compound  space group  theory  VBM spin splitting (r2SCAN) [meV]  r2SCAN k-linear spin-splitting coefficient at the VBM [eV Å]  Rashba contribution to the spin texture at the valence band edge (r2SCAN) [%]  CBM spin splitting (r2SCAN) [meV]  linear-in-k spin-splitting parameter of the conduction band edge from r²SCAN [eV Å]
Ba4Bi2O  I4mm, no. 107  r2SCAN with spin-orbit coupling  0.000  0.02  0.00  0.000  0.02
BaGa2Se4  Cccm, no. 66  r2SCAN with spin-orbit coupling  0.000  0.00  0.00  0.000  0.00